* tetragonal potassium gold selenide (KAuSe2) (P4/mbm, No. 127): Boltzmann equation in r²SCAN+rVV10 fractional contribution of intermode tunnelling to κph at T = 300 K from the phonon Boltzmann equation in r2SCAN 2.50 %, max-to-min anisotropy ratio of the phonon thermal conductivity at 300 K from r²SCAN BTE calculations 9.17, smallest principal value of the lattice thermal conductivity tensor at 300 K from the Boltzmann transport equation with r²SCAN 0.83 W/mK, r2SCAN BTE mode-averaged phonon linewidth normalized by frequency at 300 K 2.63 %, average κL at 300 K (BTE, r2SCAN) 3.11 W/mK
* cubic intermetallic MgTiPt2 (Fm-3m, No. 225): r²SCAN total magnetic moment per atom 0.00 μB/atom
* rhombohedral Sc5BSe4 (R-3m, No. 166): r²SCAN+rVV10 total magnetic moment per atom 0.00 μB/atom
* monoclinic zirconium vanadium oxide (ZrVO4) (P2/c, No. 13): HSE06 calculated band gap 2.93 eV
* zinc blende InN: r²SCAN, quasi-harmonic to first order direction-averaged linear expansion coefficient αL(300 K) computed with the r2SCAN functional 3.8 ppm/°C, r²SCAN mean coefficient of linear thermal expansion (CLTE) between 300 and 1000 K 5.14 ppm/°C, mode-averaged Grüneisen parameter at 300 K calculated with the r²SCAN functional 0.76, (∂P/∂T)_V at 300 K (r2SCAN) 1.58 MPa/K [observed: InN (wurtzite, P63mc): linear thermal expansion coefficient 3.8 10⁻⁶/K (298 K)]
* orthorhombic calcium platinum silicide (Ca2Pt8Si) (Amm2, No. 38): r²SCAN bulk modulus K 166 GPa
* body-centered tetragonal NbO2 (I4_1/a, No. 88): HSE06 total magnetic moment per atom 0.00 μB/atom
* CrB-type VB (Cmcm), (111) surface: r²SCAN E_surf 3.50 J/m²
* jacobsite (MnFe2O4): HSE06, on the structure from r²SCAN+U high-frequency dielectric constant (HSE06) 5.33
* hexagonal scandium zinc nitride (Sc2ZnN) (P6_3/mmc, No. 194): r²SCAN, for the best-conducting or the mean polarisation (remark: above a zero of ε1 at 2.11 eV that is too damped to count) ħω_p of the lowest plasmon (most conductive polarisation or polarisation average) 13.33 eV
* β-AuSe (C2/m): rev-vdW-DF2 total magnetic moment per atom 0.00 μB/atom
* monoclinic yttrium gallium nitride (YGa3N4) (Cm, No. 8): r²SCAN lattice thermal conductivity along the most conductive direction at 300 K (BTE, r2SCAN) 35.34 W/mK
* monoclinic praseodymium gallium niobium oxide (Pr6Ga11NbO28) (C2, No. 5): HSE06 (remark: 4f levels left out) calculated band gap 5.05 eV
* Ca3TeO6 (P21/c): r²SCAN with the gap of HSE06, with independent particles extinction coefficient κ of the film at a wavelength of 365 nm 0.00, index of refraction of the film at 365 nm 1.88
* Sr2CaAlO4F (Fmmm): r²SCAN calculated smallest valence-to-conduction band separation at the same k-point 5.52 eV
* pyrite-type ZnSe2 (Pa-3): DD-r²SCANH with spin-orbit coupling excess of the smallest direct bandgap over the fundamental bandgap at the DD-r2SCANH level 0.23 eV
* EuTm2O4 (Pnma): r²SCAN (remark: 4f moments left out; the magnetic order is undecided) total magnetic moment per atom 0.00 μB/atom
* monoclinic sodium titanium oxide (Na2Ti3O7) (P2_1/m, No. 11): r²SCANh calculated band gap 4.52 eV [observed: optical gap 3.7 eV (pristine, undoped, UV-vis diffuse reflectance)]
* triclinic lithium iron fluoride (Li2Fe3F8) (P-1, No. 2): HSE06 atomic volume 11.3 Å³/atom
* trigonal magnesium zinc oxide (Mg2ZnO3) (P-3m1, No. 164), temperature: 300, mass of: Zn, mass: 24.3: Boltzmann equation in r²SCAN, with Zn's mass set to 24.3 average lattice thermal conductivity at 300 K (BTE, r2SCAN) with the atomic mass of one element changed 23.74 W/mK, maximum directional κL at 300 K from the r2SCAN phonon Boltzmann transport equation with one element's mass modified 25.33 W/mK, lattice thermal conductivity along the least conductive direction at 300 K (BTE, r2SCAN, one element's atomic mass modified) 20.57 W/mK, r2SCAN-BTE phonon thermal conductivity anisotropy factor (highest/lowest direction) at 300 K after changing the atomic mass of one element 1.23, isotopically pure average lattice thermal conductivity at 300 K (r2SCAN, BTE, one element's mass changed) 25.10 W/mK, mean phonon Γ/ω at 300 K (r2SCAN BTE, atomic mass of one species altered) 1.33 %
* triclinic ZnSnGeAsP (P1, No. 1): QSGW with the vertex Eg (QSGW with vertex corrections) 0.42 eV, smallest direct gap in vertex-corrected quasiparticle self-consistent GW 0.69 eV
* orthorhombic CaPbO3: HSE06 calculated smallest valence-to-conduction band separation at the same k-point 1.71 eV, calculated band gap including spin-orbit coupling 1.70 eV
* tetragonal LaOF (P4/nmm): r²SCAN total magnetic moment per atom 0.00 μB/atom
* orthorhombic lithium molybdenum oxide (LiMo2O4) (Imma, No. 74): r²SCAN+U calculated EP at the smallest direct gap 0.04 eV, calculated blueshift of the optical absorption onset from the electronic band gap 0.08 eV, birefringence at a wavelength of 589 nm 0.588, index of refraction at 589 nm 2.21